Computed values

## NaLiCrO4 (Cmcm, no. 63)
DFT-r2SCAN results
magnetization M: 0.00 μB/atom

## TlIn3I2Br2 (P2_1/m, no. 11)
r2SCAN+rVV10 results
magnetization M: 0.00 μB/atom

## PtPo (P63/mmc)
r2SCAN+rVV10 results
magnetization M: 0.00 μB/atom

## Y2SnTe (P4/mmm, no. 123)
DFT-r2SCAN results
magnetization M: 0.00 μB/atom

## HfTaAlC (P-6m2, no. 187)
DFT-r2SCAN results
magnetization M: 0.00 μB/atom

## CaAu5 (P6/mmm, no. 191)
DFT-PBEsol results
magnetization M: 0.00 μB/atom

## BiCdO2I (Cmc2_1, no. 36)
vdW-DF3-opt2 results
magnetization M: 0.00 μB/atom

## FeTeS (P213)
DFT-r2SCAN results
magnetization M: 0.00 μB/atom

## Ti4H3 (I-43d, no. 220)
DFT-r2SCAN results
magnetization M: 0.00 μB/atom

## LuRhH3 (Pm-3m)
DFT-r2SCAN results
magnetization M: 0.00 μB/atom

## SrH (P-3m1)
DFT-r2SCAN results
magnetization M: 0.00 μB/atom

## half-Heusler TaCoSn
DFT-r2SCAN results
magnetization M: 0.00 μB/atom